- Al3GaP4 (Cm), (010) face, film 9.6 angstroms in thickness: GGA-PBEsol average nearest-neighbor distance ⟨d_NN⟩ 2.334 Å, film thickness (nucleus to nucleus) 8.070 Å, shortest interatomic distance 2.292 Å
- MgHfO3 (R3c): GGA-PBE (remark: doubtful) average nearest-neighbor distance ⟨d_NN⟩ 2.044 Å